Calculated properties

compound  system  theory  remark  result
methyl-terminated amorphous SiO2 with residual OH (2.8 Si-CH3 and 1.4 OH per nm²), a model of SiOCH  reaction O-H* + HfCp(NMe2)3 → O-Hf(NMe2)3* + CpH (HfCp(NMe2)3 = (cyclopentadienyl)tris(dimethylamido)hafnium), A = 1.45 nm², P = 10 Pa  transition-state theory on rev-vdW-DF2//r²SCAN+rVV10  this method missed its lab check on sticking probabilities; one patch of a glass that a learned potential made; the slab may have a lower form; with estimated vibrations  decadic logarithm of the rate coefficient in s⁻¹ for reaction out of the adsorbed state at 250 °C 2.3
NH2/NH-terminated amorphous Si3N4 (4.3 NH2/nm², 4.3 NH/nm²)  reaction [C2F3O2]* + Hf(NMe2)4 → NMe2* + [C2F3O2]Hf(NMe2)3 (Hf(NMe2)4 = tetrakis(dimethylamido)hafnium) at a full inhibitor layer of CF3COOH (bound by CF3COOH + NH2* → C2O2F3* + NH3; 3.4 per nm²), A = 1.16 nm², P = 10 Pa  transition-state theory on ωB97M-V//r²SCAN+rVV10  not checked against measurements; an unconfirmed saddle; its edge-sharing tetrahedra may be unusually reactive; one patch of a glass that a learned potential made; the slab has a lower form; with estimated vibrations  decadic logarithm of the rate coefficient in s⁻¹ for reaction out of the adsorbed state at 250 °C -16.5
a-Al2O3 with a surface OH coverage of 7.2 per nm²  reaction [C2H2N3]H* + MoCl5 → [C2H2N3]MoCl4* + HCl at a full inhibitor layer of 1,2,4-triazole (bound by triazole + OH* → C2H2N3* + H2O; 2.7 per nm²), less one molecule per cell,, A = 1.11 nm², P = 10 Pa  transition-state theory on HSE06-D3(BJ)//r²SCAN+rVV10  not checked against measurements; an unconfirmed saddle; one patch of a glass that a learned potential made; the slab has a lower form; with estimated vibrations  decadic logarithm of the rate coefficient in s⁻¹ for reaction out of the adsorbed state at 400 °C -11.6
bare Ru(0001)  reaction [C5H14NSi]* + RuCpEt(CO)2 → Et* + [C5H14NSi]Ru(C5H5)(CO)2* (RuCpEt(CO)2 = dicarbonyl(cyclopentadienyl)(ethyl)ruthenium) at a full inhibitor layer of (dimethylamino)trimethylsilane (bound by SiMe3(NMe2) → SiC5H14N* + ½ H2; 1.9 per nm²), 1.57 nm² cell, gas at 10 Pa  transition-state theory on optB88-vdW//r²SCAN+rVV10  not checked against measurements; from a constrained structure, not a true saddle; with estimated vibrations  decadic logarithm of the rate coefficient in s⁻¹ for reaction out of the adsorbed state at 250 °C -17.9